F–Si(100)(2×1) with one Si–F bond per dimer atom, surface F atom (bonded to Zr of the adsorbate; 0.5 Å above the adsorbate-free surface's top heavy atom) beside reacted ZrCp(NMe2)3 (split into C9H17FN2Zr (with F from the slab, on F) and C2H6N (on Si)), at a coverage of 0.85/nm² | r²SCAN+rVV10 (remark: other products may be lower) | d(F–Zr_ads) 2.05 Å